Q: What does r²SCAN+rVV10 give for NiCa (P6_3/mmc)?
A: The mean atoms-in-molecules (AIM) basin volume for Ca is 25.0 Å^3 and the mean atoms-in-molecules (AIM) basin volume for Ni is 23.6 Å^3.

Task: estimate the DFT-r2SCAN result for Zr5Si2P2 (Cmce).
Answer: mean atoms-in-molecules (AIM) basin volume for Zr 14.9 Å^3, mean atoms-in-molecules (AIM) basin volume for Si 21.5 Å^3 and mean atoms-in-molecules (AIM) basin volume for P 23.9 Å^3

Q: What does DFT-r2SCAN give for GaSc6As2S3 (C2/m)?
A: The mean atoms-in-molecules (AIM) basin volume for Sc is 11.1 Å^3, the mean atoms-in-molecules (AIM) basin volume for Ga is 28.7 Å^3, the mean atoms-in-molecules (AIM) basin volume for As is 28.8 Å^3 and the mean atoms-in-molecules (AIM) basin volume for S is 26.0 Å^3.

Task: estimate the r²SCAN+rVV10 result for InZnBr3 (P1).
Answer: mean atoms-in-molecules (AIM) basin volume for Zn 13.3 Å^3, mean atoms-in-molecules (AIM) basin volume for In 33.5 Å^3 and mean atoms-in-molecules (AIM) basin volume for Br 35.8 Å^3

Q: What does r²SCAN+rVV10 give for K2TlCuBr4 (Cmcm)?
A: The mean atoms-in-molecules (AIM) basin volume for K is 20.7 Å^3, the mean atoms-in-molecules (AIM) basin volume for Tl is 34.0 Å^3, the mean atoms-in-molecules (AIM) basin volume for Cu is 16.3 Å^3 and the mean atoms-in-molecules (AIM) basin volume for Br is 40.4 Å^3.

Q: What does r²SCAN+rVV10 give for SiBr2F10 (P2_1/c)?
A: The mean atoms-in-molecules (AIM) basin volume for Si is 2.3 Å^3, the mean atoms-in-molecules (AIM) basin volume for Br is 18.1 Å^3 and the mean atoms-in-molecules (AIM) basin volume for F is 13.9 Å^3.

Task: estimate the DFT-r2SCAN result for AgMgY (Pnma).
Answer: mean atoms-in-molecules (AIM) basin volume for Y 19.0 Å^3, mean atoms-in-molecules (AIM) basin volume for Mg 8.8 Å^3 and mean atoms-in-molecules (AIM) basin volume for Ag 42.3 Å^3

Task: estimate the DFT-r2SCAN result for Ag4SF4 (C2/m).
Answer: mean atoms-in-molecules (AIM) basin volume for Ag 16.8 Å^3, mean atoms-in-molecules (AIM) basin volume for S 17.7 Å^3 and mean atoms-in-molecules (AIM) basin volume for F 14.1 Å^3

Task: estimate the DFT-r2SCAN result for Zn4Ca3Si4 (Immm).
Answer: mean atoms-in-molecules (AIM) basin volume for Ca 14.0 Å^3, mean atoms-in-molecules (AIM) basin volume for Zn 18.4 Å^3 and mean atoms-in-molecules (AIM) basin volume for Si 24.7 Å^3

Task: estimate the DFT-r2SCAN result for V4O13As2 (P1).
Answer: mean atoms-in-molecules (AIM) basin volume for V 7.2 Å^3, mean atoms-in-molecules (AIM) basin volume for As 7.5 Å^3 and mean atoms-in-molecules (AIM) basin volume for O 12.7 Å^3

Q: What does r²SCAN+rVV10 give for C20H16N2O8 (P-1)?
A: The mean atoms-in-molecules (AIM) basin volume for C is 9.2 Å^3, the mean atoms-in-molecules (AIM) basin volume for H is 4.8 Å^3, the mean atoms-in-molecules (AIM) basin volume for O is 17.3 Å^3 and the mean atoms-in-molecules (AIM) basin volume for N is 14.3 Å^3.

Task: estimate the r²SCAN+rVV10 result for PaRbAs2 (R-3m).
Answer: mean atoms-in-molecules (AIM) basin volume for Rb 29.4 Å^3, mean atoms-in-molecules (AIM) basin volume for Pa 22.0 Å^3 and mean atoms-in-molecules (AIM) basin volume for As 36.4 Å^3

Task: estimate the DFT-r2SCAN result for Cr2Pt9Ga (P4/mmm).
Answer: mean atoms-in-molecules (AIM) basin volume for Cr 9.4 Å^3, mean atoms-in-molecules (AIM) basin volume for Pt 16.6 Å^3 and mean atoms-in-molecules (AIM) basin volume for Ga 10.3 Å^3

Q: What does DFT-r2SCAN give for RuAgO4 (P-1)?
A: The mean atoms-in-molecules (AIM) basin volume for Ag is 17.3 Å^3, the mean atoms-in-molecules (AIM) basin volume for Ru is 10.0 Å^3 and the mean atoms-in-molecules (AIM) basin volume for O is 12.1 Å^3.

Task: estimate the r²SCAN+rVV10 result for PaAc2Rb2S6 (C2/m).
Answer: mean atoms-in-molecules (AIM) basin volume for Rb 29.7 Å^3, mean atoms-in-molecules (AIM) basin volume for Ac 25.4 Å^3, mean atoms-in-molecules (AIM) basin volume for Pa 20.6 Å^3 and mean atoms-in-molecules (AIM) basin volume for S 36.7 Å^3

Task: estimate the r²SCAN+rVV10 result for Ca4SiN (Cmcm).
Answer: mean atoms-in-molecules (AIM) basin volume for Ca 16.9 Å^3, mean atoms-in-molecules (AIM) basin volume for Si 53.4 Å^3 and mean atoms-in-molecules (AIM) basin volume for N 20.0 Å^3

Q: What does DFT-r2SCAN give for InIr2Ba2 (Immm)?
A: The mean atoms-in-molecules (AIM) basin volume for Ba is 26.6 Å^3, the mean atoms-in-molecules (AIM) basin volume for Ir is 28.5 Å^3 and the mean atoms-in-molecules (AIM) basin volume for In is 24.9 Å^3.

Q: What does DFT-r2SCAN give for Ru7V3 (Immm)?
A: The mean atoms-in-molecules (AIM) basin volume for V is 9.0 Å^3 and the mean atoms-in-molecules (AIM) basin volume for Ru is 15.3 Å^3.

Task: estimate the DFT-r2SCAN result for Ga3Pt4MgSr2 (P-4m2).
Answer: mean atoms-in-molecules (AIM) basin volume for Sr 17.8 Å^3, mean atoms-in-molecules (AIM) basin volume for Mg 6.1 Å^3, mean atoms-in-molecules (AIM) basin volume for Pt 27.4 Å^3 and mean atoms-in-molecules (AIM) basin volume for Ga 15.7 Å^3

Task: estimate the DFT-r2SCAN result for ZnPt8Ba3 (R3m).
Answer: mean atoms-in-molecules (AIM) basin volume for Ba 21.3 Å^3, mean atoms-in-molecules (AIM) basin volume for Pt 20.4 Å^3 and mean atoms-in-molecules (AIM) basin volume for Zn 16.3 Å^3

Task: estimate the DFT-r2SCAN result for Ga3Ni2Ba (Cmcm).
Answer: mean atoms-in-molecules (AIM) basin volume for Ba 24.9 Å^3, mean atoms-in-molecules (AIM) basin volume for Ni 14.8 Å^3 and mean atoms-in-molecules (AIM) basin volume for Ga 17.2 Å^3

Task: estimate the DFT-r2SCAN result for Au2Ag2Mg (C2/m).
Answer: mean atoms-in-molecules (AIM) basin volume for Mg 5.8 Å^3, mean atoms-in-molecules (AIM) basin volume for Ag 18.2 Å^3 and mean atoms-in-molecules (AIM) basin volume for Au 22.3 Å^3

Task: estimate the DFT-r2SCAN result for barium titanate (BaTiO3) (P6_3/mmc).
Answer: mean atoms-in-molecules (AIM) basin volume for Ba 22.0 Å^3, mean atoms-in-molecules (AIM) basin volume for Ti 6.8 Å^3 and mean atoms-in-molecules (AIM) basin volume for O 13.1 Å^3

Q: What does DFT-r2SCAN give for MgRb2H4 (Pnma)?
A: The mean atoms-in-molecules (AIM) basin volume for Rb is 30.0 Å^3, the mean atoms-in-molecules (AIM) basin volume for Mg is 7.1 Å^3 and the mean atoms-in-molecules (AIM) basin volume for H is 19.0 Å^3.

Q: What does DFT-r2SCAN give for TlK2Cs3F6 (C2/m)?
A: The mean atoms-in-molecules (AIM) basin volume for Cs is 34.0 Å^3, the mean atoms-in-molecules (AIM) basin volume for K is 20.5 Å^3, the mean atoms-in-molecules (AIM) basin volume for Tl is 29.7 Å^3 and the mean atoms-in-molecules (AIM) basin volume for F is 17.7 Å^3.

Q: What does DFT-r2SCAN give for GaZn2AuLa (Imm2)?
A: The mean atoms-in-molecules (AIM) basin volume for La is 22.8 Å^3, the mean atoms-in-molecules (AIM) basin volume for Au is 25.0 Å^3, the mean atoms-in-molecules (AIM) basin volume for Zn is 17.0 Å^3 and the mean atoms-in-molecules (AIM) basin volume for Ga is 18.7 Å^3.

Task: estimate the r²SCAN+rVV10 result for Rb2K2HgAs2 (R-3m).
Answer: mean atoms-in-molecules (AIM) basin volume for Rb 33.4 Å^3, mean atoms-in-molecules (AIM) basin volume for K 26.5 Å^3, mean atoms-in-molecules (AIM) basin volume for Hg 40.9 Å^3 and mean atoms-in-molecules (AIM) basin volume for As 53.6 Å^3

Q: What does DFT-r2SCAN give for NiCoPdS4 (Imma)?
A: The mean atoms-in-molecules (AIM) basin volume for Ni is 9.4 Å^3, the mean atoms-in-molecules (AIM) basin volume for Co is 9.1 Å^3, the mean atoms-in-molecules (AIM) basin volume for Pd is 18.9 Å^3 and the mean atoms-in-molecules (AIM) basin volume for S is 18.1 Å^3.

Task: estimate the DFT-r2SCAN result for Sr2AmNbO6 (P21/c).
Answer: mean atoms-in-molecules (AIM) basin volume for Sr 16.7 Å^3, mean atoms-in-molecules (AIM) basin volume for Am 17.3 Å^3, mean atoms-in-molecules (AIM) basin volume for Nb 9.0 Å^3 and mean atoms-in-molecules (AIM) basin volume for O 14.4 Å^3

Task: estimate the DFT-r2SCAN result for palladium trifluoride (PdF3) (P321).
Answer: mean atoms-in-molecules (AIM) basin volume for Pd 12.6 Å^3 and mean atoms-in-molecules (AIM) basin volume for F 14.4 Å^3

Task: estimate the DFT-r2SCAN result for Zn17MnHf (R3m).
Answer: mean atoms-in-molecules (AIM) basin volume for Hf 16.7 Å^3, mean atoms-in-molecules (AIM) basin volume for Mn 15.6 Å^3 and mean atoms-in-molecules (AIM) basin volume for Zn 14.6 Å^3

Task: estimate the r²SCAN+rVV10 result for Cu5Ge2Te7 (C2).
Answer: mean atoms-in-molecules (AIM) basin volume for Cu 16.5 Å^3, mean atoms-in-molecules (AIM) basin volume for Ge 21.2 Å^3 and mean atoms-in-molecules (AIM) basin volume for Te 34.1 Å^3